Calculated properties

clean tungsten (110) surface, reaction Mo(CO)6 → Mo(CO)5* + CO* at a full inhibitor layer of benzaldehyde (bound by benzaldehyde → C7H5O* + ½ H2; 2.0 per nm²), less one molecule per cell,, surface cell area 1.48 nm² | rev-vdW-DF2//r2SCAN+rVV10 (remark: not checked against measurements; from a constrained structure, not a true saddle) | TS energy relative to separated reactants -4.72 eV | transition-state energy relative to the adsorbed state 0.02 eV | transition-state destabilization by the inhibitor (positive if raised), inhibited minus uninhibited surface at their respective best sites 0.12 eV
α-quartz silica, nitrogen interstitial (Nᵢ), charge -2, spin 1/2, about C1 symmetry, nucleus: O with 2 Si at 1.59 to 1.62 Å, 3.1 Å from the atom with the most spin | r2SCAN on HSE06 geometries (remark: this charge is never the stable one) | electric quadrupole interaction constant eQV_zz/h of O-17 -5.31 MHz | site spin magnetisation (Voronoi-cell integration) 0.005 electrons